Calculations on orthorhombic GaInMnO4 (Imma) (at 600 K) with r2SCAN+U yield a median free path (heat carriers) of 68 nm, a median speed (heat carriers) of 3.3 km/s and a median lifetime (heat carriers) of 17 ps.

Calculations on holes in ilmenite O3SnTi with HSE06 + spin-orbit coupling yield a Seebeck coefficient at 900 K (doping 1e+18 per cm³) of 532 μV/K, a Seebeck coefficient at 900 K (doping 1e+19 per cm³) of 336 μV/K and a Seebeck coefficient at 900 K (doping 1e+20 per cm³) of 155 μV/K.

Calculations on Heusler AlNbNi2 with r2SCAN meta-GGA yield a mean phonon frequency (Ni) of 118 cm-1, a mean phonon frequency (Nb) of 179 cm-1 and a mean phonon frequency (Al) of 291 cm-1.

Calculations on double perovskite La2MgO6Zr (at 300 K) with r2SCAN meta-GGA yield a frequency below which heat is carried in 100 nm grains (50%) of 64 cm-1 and a frequency below which heat is carried in 100 nm grains (90%) of 257 cm-1.

Calculations on BaAlSiH (P3m1) with r2SCAN meta-GGA yield a rms displacement at 298 K (H, c) of 0.139 Å and a rms displacement at 298 K (H, perpendicular to c) of 0.153 Å.

Calculations on tetragonal CdHgS2 (I-42d) with r2SCAN+rVV10 yield a highest phonon frequency of 297 cm-1, a highest longitudinal phonon frequency at gamma of 294 cm-1, a mean phonon frequency of 162 cm-1, a Debye temperature of the mean phonon frequency of 310 K, a widest phonon gap of 76 cm-1 and a zero point energy of 30.1 meV/atom.

With r2SCAN+rVV10, we obtain for cubic AsIn4P3 (P-43m) a mean linear thermal expansion (100 K) of 1.3 ppm/K, a mean linear thermal expansion (200 K) of 3.8 ppm/K, a mean linear thermal expansion (300 K) of 4.6 ppm/K, a mean linear thermal expansion (400 K) of 5.0 ppm/K, a mean linear thermal expansion (500 K) of 5.2 ppm/K and a mean linear thermal expansion (700 K) of 5.3 ppm/K.

With r2SCAN meta-GGA, we obtain for K2NiF4-type HfO4Sr2 a percent change of axes for 1 percent of volume (a) of 0.33 and a percent change of axes for 1 percent of volume (c) of 0.34.

Calculations on monoclinic Ba2Cu5LaS6 (C2/m) (at 300 K) with r2SCAN meta-GGA yield a cubic forces at classical thermal displacements percent of harmonic of 23, a four phonon percent of heat carrying phonons scattering of 11 and a tunnelling percent of conductivity of 16.

With HSE06 + spin-orbit coupling, we obtain for electrons in monoclinic S3SeSn2 (Pm) a Seebeck coefficient at 300 K (doping 1e+18 per cm³) of -542 μV/K, a Seebeck coefficient at 300 K (doping 1e+19 per cm³) of -346 μV/K, a Seebeck coefficient at 300 K (doping 1e+20 per cm³) of -165 μV/K and a Seebeck coefficient at 300 K (doping 1e+21 per cm³) of -47 μV/K.

With r2SCAN meta-GGA, we obtain for tetragonal YbVO4 (ytterbium orthovanadate) (I41/amd) (at 300 K) a frequency below which heat is carried in 100 nm grains (50%) of 78 cm-1 and a frequency below which heat is carried in 100 nm grains (90%) of 305 cm-1.

With r2SCAN meta-GGA, we obtain for monoclinic As2LiO7Sc (C2) (remark: has imaginary modes; without LO-TO splitting) a highest zone-center phonon frequency of 935 cm-1.